Within one-shot HSE06 on r²SCAN+rVV10 orbitals and geometries, a free-standing (111) film of 6 cation layers cut from monoclinic (P21/c) ZrO2 (bare, doped with 2 Al for Zr and 1 O vacancy per 49 Å² cell, dopants in the outermost cation layer) (remark: not checked against measurements) is found to have a solution energy (taking up corundum and giving off monoclinic ZrO2) of 0.596 eV per Al.